DFT results

Task: estimate the DFT (r2SCAN) result for Ti3Re2NiCu3 (space group I4mm).
Answer: mean atomic volume 14 Å^3/atom

Q: What does r2SCAN+rVV10 give for CdGaAlSe4 (space group I-4)?
A: The magnetic moment per atom is 0.0 μB per atom.

Task: estimate the DFT (r2SCAN) result for Mo3NiPt2 (space group P2_1/m).
Answer: mean atomic volume 14 Å^3/atom

Task: estimate the HSEsol result for BaLaAlHfO6 (space group F-43m).
Answer: calculated band gap E_g 5.1 eV

Q: What does r2SCAN+rVV10 give for Li2HgCl4 (space group Imma)?
A: The ρ is 3.92 g/cc, the decomposition energy ΔE_d (compound minus competing phases) is 23 meV atom⁻¹ and the E_coh is 2.87 eV/atom.

Q: What does r2SCAN+rVV10 give for BaAg2TiS4 (space group I222)?
A: The mean atomic volume is 24 Å^3/atom.

Task: estimate the DFT (r2SCAN) result for the (11-23) surface of HfTi2B6 (space group R-3m).
Answer: E_vac − E_F 4.4 eV

Task: estimate the r2SCAN+rVV10 result for the PbCdI4(121) surface (space group Pnma).
Answer: surface energy γ 0.2 J/m²